Calculated properties

Task: estimate the r2SCAN+rVV10 result for triclinic In1 Na5 O18 P6 in No. 1.
Answer: net spin moment 0.00 μB per atom